Computed values

crystal, symmetry, system, theory, remark, result
MgInAlTe4, I-4, "Hf substituting for In, 1 in 5", PBEsol+SOC, -, "net spin moment of the cell 0.989 μB; largest spin moment on one atom 0.496 μB; largest orbital moment on one atom, in size 0.177 μB"
UBiTe, P4/nmm, "neutral Bi-on-U antisite, 24-atom cell", HSE, -, net spin moment of the cell 18.93 μB; largest spin moment on one atom 2.814 μB
Ca2ZrSnN4, P2/m, "V_Ca× center (site 1 of 2), 32-atom cell", LDA, "doubtful: the moment doesn't fit the electron count, so bands are partly filled on this k-mesh", net spin moment of the cell 1.352 μB; largest spin moment on one atom 0.136 μB
Na2LiRhH6, Fm-3m, "V_Na× center, 40-atom cell", r²SCAN, -, net spin moment of the cell 1 μB; largest spin moment on one atom 0.151 μB
NaLi2LaBi2, C2/m, "Ca_Na center, 1 in 4", PBEsol+D3(BJ), doubtful, net spin moment of the cell 0.004 μB; largest spin moment on one atom 0.000 μB
Cd7SSe2Te4, Cm, "V_Cd× center (site 4 of 7), 28-atom cell", r2SCAN+D3(BJ)-ATM, "doubtful: the moment doesn't fit the electron count, so bands are partly filled on this k-mesh", net spin moment of the cell 1.333 μB; largest spin moment on one atom 0.333 μB
yttrium orthovanadate, I4_1/amd, "C_O center, 1 in 24", GGA-PBEsol, -, net spin moment of the cell 2 μB; largest spin moment on one atom 0.831 μB
nickel tantalate, P4_2/mnm, "vanadium atom occupying a nickel lattice site, 1 in 4", GGA-PBEsol, "doubtful: the moment doesn't fit the electron count, so bands are partly filled on this k-mesh", net spin moment of the cell 7.441 μB; largest spin moment on one atom 1.621 μB
BaAlSiF, P4/nmm, "V_Si× center, 32-atom cell", GGA-PBEsol, "doubtful: the moment doesn't fit the electron count, so bands are partly filled on this k-mesh", net spin moment of the cell 0.846 μB; largest spin moment on one atom 0.044 μB
K2NaInP2, C2/c, "P_i× center, 24-atom cell", HSEsol, doubtful, net spin moment of the cell 1 μB
Cu2B2S3Se, C2, "As_S center (site 2 of 2), 1 in 12", r²SCAN, -, net spin moment of the cell 1 μB; largest spin moment on one atom 0.145 μB
Rb2BaO2, C2/m, "La_Ba center, 1 in 7", SOGGA11, doubtful, net spin moment of the cell 0.000 μB; largest spin moment on one atom 0.000 μB
Mg₃BN₃, "P4/mmm, No. 123", "Cu dopant on a B site, 1 out of 8", GGA-PBEsol, -, net spin moment of the cell 2 μB; largest spin moment on one atom 0.201 μB
LiCa3SbO6, R-3c, "Sn_Sb center, 1 in 4", r²SCAN, -, net spin moment of the cell 1 μB; largest spin moment on one atom 0.087 μB
Mg3Zn4S7, Cm, "V_Zn× center (site 2 of 4), 42-atom cell", GGA-PBEsol, "doubtful: the moment doesn't fit the electron count, so bands are partly filled on this k-mesh", net spin moment of the cell 1.208 μB; largest spin moment on one atom 0.187 μB
SrP, P-62m, "Si_P center (site 1 of 2), 1 in 18", GGA-PBEsol, doubtful, net spin moment of the cell 0.500 μB; largest spin moment on one atom 0.087 μB
stannite Cu2CdGeTe4, -, "Ti_Cu center, 1 in 8", LDA, "doubtful: the moment doesn't fit the electron count, so bands are partly filled on this k-mesh", net spin moment of the cell 1.516 μB; largest spin moment on one atom 1.368 μB
Rb2Pt3S4, Fmmm, "H_i× center, 36-atom cell", OFR2, -, net spin moment of the cell 1 μB; largest spin moment on one atom 0.349 μB
MnFeCo2, P4/mmm, "Ru_Fe center, 1 in 8", r²SCAN, doubtful: two programs disagree under PBEsol, net spin moment of the cell 72.28 μB
In6PAs5, R3, "O_As center (site 2 of 3), 1 in 20", LDA, doubtful, net spin moment of the cell 0.005 μB; largest spin moment on one atom 0.000 μB
cobalt metagermanate, C2/c, "V_O× center (site 2 of 3), 40-atom cell", GGA-PBEsol, -, net spin moment of the cell 24 μB; largest spin moment on one atom 2.575 μB
Ge2As2Te5, P-3m1, "Re substituting for Ge, 25% Re", LDA, "doubtful: the moment doesn't fit the electron count, so bands are partly filled on this k-mesh", net spin moment of the cell 1.11 μB; largest spin moment on one atom 0.774 μB
epsilon-gallium(II) selenide, -, "Li_Se center (site 1 of 2), 1 in 16", PBEsol+D3(BJ), "doubtful: the moment doesn't fit the electron count, so bands are partly filled on this k-mesh", net spin moment of the cell 0.778 μB; largest spin moment on one atom 0.057 μB
Sr2PAt, R-3m, "At_Sr× center, 28-atom cell", WC, -, net spin moment of the cell 1 μB; largest spin moment on one atom 0.183 μB
Sc3CoPd2, P4/mmm, "Ni_Co center, 1 in 4", r²SCAN, doubtful, net spin moment of the cell 2.622 μB
L10 iron platinum, -, "Ga_Fe center, 1 in 16", r2SCAN+rVV10, doubtful, net spin moment of the cell 53.71 μB
magnesium orthosilicate, Cmc2_1, "H_O center (site 1 of 4), 1 in 24", r²SCAN, -, net spin moment of the cell 1 μB; largest spin moment on one atom 0.087 μB
ordered In0.8Al0.2Sb, I-4, "Ti_Al center, 1 in 4", HSE, -, net spin moment of the cell 1 μB
hexagonal lithium peroxide, P6_3/mmc, "Be_Li center (site 2 of 2), 1 in 16", PBEsol+SOC, -, "net spin moment of the cell 1 μB; largest spin moment on one atom 0.372 μB; largest orbital moment on one atom, in size 0.002 μB"
MoO2, Fm-3m, "P substituting for O, 1 in 32", mBJ, "doubtful: the moment doesn't fit the electron count, so bands are partly filled on this k-mesh", net spin moment of the cell 23.8 μB; largest spin moment on one atom 1.777 μB
gillardite (H6Cu3NiO6Cl2), -, "O_i× center, 36-atom cell", r²SCAN, -, net spin moment of the cell 10 μB; largest spin moment on one atom 1.704 μB
LiHFeAsO5, P-1, "Br_O center (site 4 of 5), 1 in 20", r²SCAN, not the ground state, net spin moment of the cell 19 μB; largest spin moment on one atom 4.063 μB